Simulation summary

When Be₃NiMn₂ (P6₃/mmc) (transition: Néel) is calculated with PBE force theorem, mean field, the mean-field T_N from force-theorem exchange parameters is 1297 K.

When NiHgRb₂F₆ (Fm-3m) (transition: Néel) is calculated with PBE force theorem, mean field, the mean-field T_N from force-theorem exchange parameters is 85 K.

When VCo2Zn (Fm-3m) (transition: Néel) is calculated with PBE force theorem, mean field, the mean-field T_N from force-theorem exchange parameters is 253 K.

We ran PBE force theorem, mean field on zincblende cobalt(II) oxide (transition: Néel) and found that its mean-field T_N from force-theorem exchange parameters is 192 K.